Computed values

gaseous Te(NEtMe)2⁻, doublet, anion of: bis(ethylmethylamido)tellurium by ωB97X-D3(BJ) => Te-N distance (center to ligand) 2.221 Å, N-Te-N angle 152 degrees